AgAuZn (Imm2) was studied in DFT (r2SCAN), where its ħω_p (intraband, unscreened) equals 8.75 eV, its smallest eigenvalue of the unscreened plasma frequency tensor equals 8.20 eV, its plasmonic figure of merit −ε′/ε″ at 633 nm equals 3.2, its α$_{s}$ (opaque sample) equals 17 %, its T$_{lum}$ (film thickness 10 nm) equals 43 % and its bandwidth of hyperbolic dispersion equals 0.00 eV.